MACE-MPA-0 (machine-learned potential) run on LuTiTeO6 [P312] (remark: without LO-TO splitting) finished: highest Γ-point phonon frequency = 630 cm^-1
DFT-PBEsol run on hafnium titanate [#119], uniaxial strain ε = +2% along [001] (remark: without LO-TO splitting) finished: highest Γ-point phonon frequency = 689 cm^-1
MACE-MPA-0 (machine-learned potential) run on In₃BN₄ [#156] (remark: without LO-TO splitting) finished: highest Γ-point phonon frequency = 1068 cm^-1
PET-OMat-S (machine-learned potential) run on LiMgNdHg [#216] (remark: not the ground state; without LO-TO splitting) finished: highest Γ-point phonon frequency = 245 cm^-1
DFT-PBE run on zinc-blende iron mononitride, (001) in-plane biaxial strain of -2.4% (remark: without LO-TO splitting) finished: highest Γ-point phonon frequency = 638 cm^-1
DFT-PBEsol run on Al₄PSb₂As [#6] (remark: without LO-TO splitting) finished: highest Γ-point phonon frequency = 404 cm^-1
SevenNet-l3i5 (machine-learned potential) run on Pt₄PbBi₂Sb [#25] (remark: without LO-TO splitting) finished: highest Γ-point phonon frequency = 163 cm^-1
PET-OMat-S (machine-learned potential) run on Y2SSe2 [P-6m2] (remark: without LO-TO splitting) finished: highest Γ-point phonon frequency = 363 cm^-1